Simulation summary

crystal; system; method; remark; result
reaction Rh(acac)(cod)* + O* → Rh(acac)* + cyclo[CH(O)CH2CH2CHCHCH2CH2CH]* on Rh(100); acac: acetylacetonate, cod: 1,5-cyclooctadiene; RPBE//rev-vdW-DF2; "close to its periodic image, so may depend on the cell's size; only an estimate, as no saddle converged"; activation energy E_a (reference: reactants adsorbed separately) 2.39 eV
the reaction Ru(cymene)(chd)* + O* → Ru(cyclo[C(C(CH3)2)CHCHC(CH3)CHCH])(chd)* + OH* on Ru(0001) precovered with 7.5 O per nm²; 1.59 nm² cell, chd: 1,3-cyclohexadiene, cymene: p-cymene; rev-vdW-DF2; "this method missed its lab check on clean surfaces' barriers; includes a transfer of charge that depends on the cell, and is probably overstated"; activation energy E_a (reference: reactants adsorbed separately) 0.85 eV
reaction of adsorbed AlH₂ with adsorbed CuI to form adsorbed AlH₂I and an adsorbed copper atom on Al/Cu-terminated η2-CuAl(001), with cell axes ordered b < c < a; -; r²SCAN+rVV10//rev-vdW-DF2; "the same calculation in rev-vdW-DF2 missed its lab check; the saddle is only one stage's, and another may be higher; DFT didn't follow the whole path"; activation energy E_a (reference: reactants adsorbed separately) 0.60 eV
the reaction Ir(EtCp)(chd)* + H* → Ir(chd)* + EtCpH* on Ir(211) precovered with 5.5 H per nm²; 1.82 nm² cell, EtCpH: 1-ethylcyclopentadiene, chd: 1,3-cyclohexadiene; rev-vdW-DF2; "this method missed its lab check on clean surfaces' barriers; an adsorbate's ring lies on the surface, and has nearly left its metal"; activation energy E_a (reference: reactants adsorbed separately) 1.66 eV
the reaction MoCp(CO)2(NO)* + O* → Mo(CO)2(NO)* + cyclo[CH(O)CHCHCHCH]* on Mo(110) precovered with 4.6 O per nm²; 1.75 nm² cell; rev-vdW-DF2; "this method missed its lab check on clean surfaces' barriers; only an estimate, as no saddle converged; further bonds break past the saddle"; activation energy E_a (reference: reactants adsorbed separately) 4.58 eV
elementary step *PtF₆ + *Si(CH₃)₃ → *PtF₅ + *SiF(CH₃)₃ on the Pt(111) surface; -; RPBE//rev-vdW-DF2; "the saddle is only one stage's, and another may be higher; a lower minimum lies just before the saddle; DFT didn't follow the whole path"; activation energy E_a (reference: reactants adsorbed separately) 0.76 eV
Ni(tmeda)Cl₂* + Al(CH₃)₂Cl* → Ni(tmeda)Cl* + Al(CH₃)₂Cl₂* on Al-terminated Ni₂Al₃(101̄1); tmeda: tetramethylethylenediamine; optB88-vdW//rev-vdW-DF2; "the same calculation in rev-vdW-DF2 missed its lab check; only an estimate, as no saddle converged; further bonds break past the saddle"; activation energy E_a (reference: reactants adsorbed separately) 0.36 eV
surface step AlH₃I* + ZrI₃* → ZrHI₃* + AlH₂I* at the Al-terminated (110) facet of D0_23-type ZrAl₃; -; rev-vdW-DF2; this method missed its lab check; activation energy E_a (reference: reactants adsorbed separately) 0.21 eV
Al(CH₃CH(CH₂)CH₃)3* + RuF₅* → Al(CH₃CH(CH₂)CH₃)3F* + RuF₄* on the Al/Ru-terminated RuAl(110) surface; -; optB88-vdW//rev-vdW-DF2; "the same calculation in rev-vdW-DF2 missed its lab check; close to its periodic image, so may depend on the cell's size; further bonds break past the saddle"; activation energy E_a (reference: reactants adsorbed separately) 0.36 eV
reaction NiCl* + H* → Ni* + HCl* on Ni/Si-terminated NiSi(010) (axes b < a < c); -; rev-vdW-DF2; "this method missed its lab check; the surface itself rearranges"; activation energy E_a (reference: reactants adsorbed separately) 1.54 eV
the reaction iPr-amd* + H2O2* → HiPr-amd* + OOH* on Co(0001); HiPr-amd: N,N'-diisopropylacetamidine, iPr-amd: N,N'-diisopropylacetamidinate; rev-vdW-DF2; "this method missed its lab check; the path may rise further; only an estimate, as no saddle converged; a reactant or product has no intact minimum; further bonds break past the saddle"; activation energy E_a (reference: reactants adsorbed separately) 0.25 eV
HfNI₃* + H* -> HfNI₂* + HI* on Hf/N-terminated HfN (100); -; RPBE//rev-vdW-DF2; "freeing the products takes more than this barrier; a much lower path may exist; the path's real top is probably higher; only an estimate, as no saddle converged; a reactant or product has no intact minimum"; activation energy E_a (reference: reactants adsorbed separately) 2.60 eV
the reaction W(C2H5)Cl5* + H* → WCl5* + C2H6* on W(110); -; RPBE//rev-vdW-DF2; only an estimate, as no saddle converged; activation energy E_a (reference: reactants adsorbed separately) 0.54 eV
H₂ + Cl → HCl + H, all adsorbed, on Si-terminated HfSi(210) (axes b < c < a); -; optB88-vdW//rev-vdW-DF2; "the same calculation in rev-vdW-DF2 missed its lab check; freeing the products takes more than this barrier; a reactant or product has no intact minimum"; activation energy E_a (reference: reactants adsorbed separately) 1.58 eV
reaction H2* + Cl* → HCl* + H* on Si-terminated NiSi2(111) precovered with 9.5 Cl per nm²; 1.15 nm² cell; RPBE//rev-vdW-DF2; "the surface itself rearranges; the barrier may be too high, as the path starts above the reactants' lowest state; the layer rearranges into a higher form than its reference, and a lower one may exist; DFT didn't follow the whole path"; "activation energy E_a (reference: reactants adsorbed separately) 2.19 eV; reverse activation barrier from the separately adsorbed products 2.72 eV"
step NH₃* + Br* → NH₂* + HBr* on Mo₅Si₃(110) with Si termination; -; rev-vdW-DF2; this method missed its lab check; activation energy E_a (reference: reactants adsorbed separately) 1.64 eV
reaction Ti(CH3)2Cp2* + H* → Ti(CH3)Cp2* + CH4* on Si/Ti-terminated Ti5Si3(0001); -; rev-vdW-DF2; "this method missed its lab check; the program warned about an electronic state"; activation energy E_a (reference: reactants adsorbed separately) 2.34 eV
Al(N(CH₃)₂)3(ads) + CuCl(ads) → Al(N(CH₃)₂)3Cl(ads) + Cu(ads) on θ-CuAl₂(101) with mixed Al/Cu termination; -; RPBE//rev-vdW-DF2; the surface itself rearranges; activation energy E_a (reference: reactants adsorbed separately) 1.26 eV
reaction MoI₄* + H* → MoI₃* + HI* on Si-terminated tetragonal MoSi₂(112) precovered with 7.3 H per nm²; 1.24 nm² cell; r²SCAN+rVV10//rev-vdW-DF2; "the same calculation in rev-vdW-DF2 missed its lab check on clean surfaces' barriers; the surface itself rearranges; the layer rearranges into a higher form than its reference, and a lower one may exist; it may split as it lands; only an estimate, as no saddle converged"; activation energy E_a (reference: reactants adsorbed separately) 2.14 eV
reaction NH* + O* → OH* + N* on Si/Ti-terminated C54-TiSi2(131) (axes a < b < c); -; r²SCAN+rVV10//rev-vdW-DF2; the same calculation in rev-vdW-DF2 missed its lab check; activation energy E_a (reference: reactants adsorbed separately) 2.12 eV